Nb₃AsP₂ (space group Cm), (010) biaxial strain, ε = +2%; GGA-PBEsol; energy relative to the unstrained structure 10.74 meV per atom; avg. in-plane stress (+ = tension) 5.382 GPa
CSn₅ (space group P3m1); RPBE; volume 31.2 Å^3/atom